| Crystal | Space group | Functional | Remark | Result |
|---|---|---|---|---|
| AuBiOSe | P4/nmm | r2SCAN+D3(BJ) | without LO-TO splitting | highest zone-center phonon frequency 412 cm-1 |
| CdZn2PBr3 | Pm | DFT-PBEsol | - | formation energy -0.70 eV/atom |